Task: estimate the PBE result for In incorporated on the Cd sublattice in ordered Mg0.5Cd0.25Zn0.25O in R3m, #160 (1/4 substitution).
Answer: a-axis length 3.114 Å, unit-cell parameter c 30.95 Å, mean dopant-site bond length (CN = 6) 2.304 Å and volumetric strain based on volume per atom 0.934 %